[DFT (LDA)] Cd4AsSe2I (I-42m), (100) surface, 15.6 Å film: calculated direct gap E_g,dir = 0.761 eV
[DFT-HSE06] Al3 As2 Ga1 In2 P4 (C2, #5): calculated band gap = 2.04 eV